First-principles data

* monoclinic hafnia, complex of titanium substituting for hafnium and a nitrogen interstitial defect, spin magnetic moments of 0 and 1 μB in charge states -1 and -2, respectively, metastable in charge state -1: DFT (r2SCAN) (remark: one charge is never the lowest (negative U); the host also self-traps holes; such values missed their lab check) emission width at 0 K (hole capture at charge -2) 0.50 eV
* 4H-silicon carbide, complex of vanadium substituting for silicon and the silicon vacancy, hk configuration on Si sites, total magnetic moment 2 μ_B for q = -1 and 1 μ_B for q = -2: DFT (r2SCAN) (remark: the spin is unsure; such values missed their lab check) emission width at 0 K (hole capture at charge -2) 0.33 eV
* diamond cubic Si (space group Fd-3m), Au on Si's site next to interstitial Si, net spin 1 μB at charge 0 and 0 μB at charge -1, in a metastable form at charge -1: DFT (r2SCAN) (remark: it has rearranged away from the named sites; one charge is never the lowest (negative U); one charge would lose its carrier to a band; such values missed their lab check) emission width at 0 K (hole capture at charge -1) 0.04 eV
* α-aluminum oxide, arsenic substituting for oxygen, spin magnetic moments of 0 and 1 μB in charge states +3 and +2, respectively, metastable in charge state +2: DFT (r2SCAN) (remark: it has rearranged away from the named sites; one charge is never the lowest (negative U); such values missed their lab check) emission width at 0 K (electron capture at charge +3) 0.66 eV, emission width at 0 K (hole capture at charge +2) 0.67 eV
* wurtzite aluminum nitride (space group #186), complex of the aluminum vacancy and the nitrogen vacancy, net spin moment: 0 μB for charge 0, 1 μB for charge -1: DFT (r2SCAN) (remark: a lower electronic state was found; such values missed their lab check) emission width at 0 K (electron capture at charge 0) 0.55 eV, emission width at 0 K (hole capture at charge -1) 0.41 eV
* beta-gallium(III) oxide (space group #12), complex of sulfur substituting for oxygen and the gallium vacancy, on an Ga site with 4 O neighbours (mean 1.84 Å) and an O site with 4 Ga neighbours (mean 2.01 Å), total moment 1 μB at q = +2 and 0 μB at q = +1, metastable geometry at q = +2 and +1: DD-r2SCAN (remark: it has rearranged away from the named sites; one charge is never the lowest (negative U); the same atoms are lower as another defect; the host also self-traps holes; such values missed their lab check) emission width at 0 K (hole capture at charge +1) 0.54 eV